DFT results

When CsPbF3(100) contacted by FeNi(001) is calculated with r²SCAN+rVV10 with HSE06 band edges (remark: this method failed a lab check: a barrier's change between two metals on one substrate), the electron barrier height is 1.59 eV and the hole barrier height is 1.18 eV. When a film of Pt(100) on ThP(100) is calculated with r²SCAN+rVV10, the interface separation energy is 4.01 J m⁻², the minimum interfacial distance is 2.33 angstrom and the work function of Pt minus that of ThP is 2.91 eV. When a film of SrBi2O4(100) on NdAlO3(11-20) is calculated with r²SCAN+rVV10, the interface separation energy is 0.457 J m⁻², the minimum interfacial distance is 2.49 angstrom and the dipole potential step across the interface is -0.998 eV. When R-3 BaSnF6(11-20) on P63/mmc MoTe2(0001) is calculated with r²SCAN+rVV10, the interface separation energy is 0.247 J m⁻², the minimum interfacial distance is 3.13 angstrom and the dipole potential step across the interface is 0.152 eV.